Simulation summary

Calculations on BiLaSe (P4/nmm) (temperature: 300, grain: 20) with DFT-PBEsol yield a four-phonon scattering fraction for heat-carrying phonons at 300 K (BTE, PBEsol) of 11.5 % and a mean free path at which the normalised cumulative κph reaches 0.5 at 300 K in PBEsol BTE calculations of 18.5 nm. Calculations on monoclinic Cu2SiS3 (Cc) with r2SCAN+rVV10 yield a volume per atom of 17.2 Å³ per atom. With r2SCAN, for the best-conducting or the mean polarisation, we obtain for NbPSe (Immm) (remark: above a zero of ε1 at 0.72 eV that is too damped to count) a lowest plasmon energy ħω_p (highest-conductivity or averaged polarization) of 20.82 eV. With r2SCAN+rVV10, we obtain for InBi4Se7 (R-3m) a computed min. direct gap of 0.46 eV. Calculations on GaLiSi2O6 clinopyroxene (C2/c) with DFT-HSE06 yield a computed min. direct gap of 6.75 eV and a computed Eg (with SOC) of 6.59 eV. With DFT-r2SCAN, we obtain for the (150) surface of MgRu2P (Cmcm) a surface energy per unit area of 1.73 J m⁻². Calculations on Hg2GeSiP4 (I-4) with derived from AMSET without the carriers' screening of phonons (r2SCAN's bands fitted to HSE06's, with spin-orbit coupling), and from the phonons' Boltzmann equation (r2SCAN) yield a peak p-type ZT at 900 K with the lattice thermal conductivity scaled from 300 K of 1.91. With DFT-r2SCAN, we obtain for tetradymite (Bi2Te2S) (R-3m) an optical permittivity ε_opt of 17.73. Calculations on SrZr4(AsO4)6 (R-3) with DFT-r2SCAN yield a highest directional κL at 300 K (r2SCAN) of 0.946 W m-1 K-1. With DFT-HSE06, we obtain for γ-lithium metaborate a HSE06 BTE lattice thermal conductivity κL in the best-conducting direction at 300 K of 38.27 W m-1 K-1. Calculations on Mn4FeAl5 (P4/mmm) with DFT-r2SCAN yield a largest site-resolved magnetic moment of 3.15 μ_B, a Js of 0.00 T, an absolute spin polarisation at the Fermi level of 0.00 % and an energy gain of the FM state over the most stable alternative spin configuration of -40 meV per magnetic atom. Calculations on Ca5As4P4 (C2/m) with r2SCAN+rVV10 yield a bulk modulus B0 of 53 GPa. Calculations on HgAuMg4 (Pmc21) with DFT-r2SCAN yield an intermediate principal plasma energy normalized to the largest of 0.92, an integrated solar absorptance A_sol of an optically flat surface of 21 %, a visible light transmission (VLT) at 10 nm film thickness of 21 %, a −Re(ε)/Im(ε) at a wavelength of 633 nm of 1.12, a reflectance at 633 nm of 77 % and a 633 nm reflectivity contrast between light polarizations of 3 points. With DFT-r2SCAN, we obtain for ScMnBi2O6 (P-1) a net magnetic moment μ of 0.00 μB per atom. With G0W0 from r2SCAN, we obtain for Y4ZnSi3 (Pmm2) a G0W0 electron lifetime at 2 eV of 4.6 fs, a single-shot GW inelastic MFP of excited electrons at 2 eV of 2.0 nm, a single-shot GW inelastic MFP of excited electrons at 5 eV of 0.5 nm, a quasihole lifetime at 2 eV from one-shot GW of 4.7 fs and a hole IMFP at 2 eV (G0W0) of 1.3 nm. With DFT-r2SCAN, we obtain for barium zinc fluoride (Cmc21) a formation energy per atom of -3.41 eV/atom.